At the PBEsol level, cadmium chloride (Pnnm, No. 58) (with the lattice vectors of CaCl<sub>2</sub>) shows a Poisson's ratio (Hill) of 0.305, a S-wave velocity of the polycrystalline material of 1.421 km s⁻¹ and a Debye temperature from elastic constants of 156.5 K.
Experimentally, unstrained Cu (fcc, Fm-3m) has a resistivity of 1.7 μΩ cm (bulk). At the r²SCAN level, copper (+1.6% equibiaxial strain in (001), other strain components zero) shows a room-temperature resistivity of 1.9 μΩ cm.
Experimentally, Pd (Fm-3m) has a resistivity of 10.8 μΩ cm (293 K). According to r²SCAN, palladium has a room-temperature resistivity of 9.7 μΩ cm.
In the lab, unstrained SrSe (NaCl type, Fm-3m) shows an optical gap of 3.73 eV (300 K, absorption edge). At the PBE level, rock-salt SrSe (Fm-3m) (-3.6% biaxial strain in the (001) plane, other dimensions held) shows a calculated E<sub>gap</sub> of 1.93 eV.
According to r²SCAN, zirconium molybdenum carbide (ZrMoC) (I4<sub>1</sub>md, No. 109) has a formation energy of -0.37 eV per atom.
Measurements on unstrained InP (cubic (-43m), F-43m) find a band gap of 1.35 eV. At the HSE06 level, indium phosphide (uniaxial [001] strain of +3%) shows a calculated E<sub>gap</sub> of 1.36 eV.
According to PBE+D3, GaAlN2 (P3m1) has an electron effective mass m* of 0.23 m_0.
According to r²SCAN, O3-sodium cobalt oxide (R-3m, No. 166) ((0001) biaxial strain, ε = +0.5%) has a strain energy E<sub>s</sub> of 0.527 meV per atom and an average in-plane normal stress (+ tensile, − compressive) of 1.978 GPa.